DFT results

Calculations on tetragonal CuIn₃Sb₂Te₂ in P4̄m2 (carriers: electrons) with hybrid DFT (HSE06) yield a HSE06 minimum same-k energy spacing from the lowest conduction band to the next near the conduction band minimum (up to 5 eV) of 1.39 eV.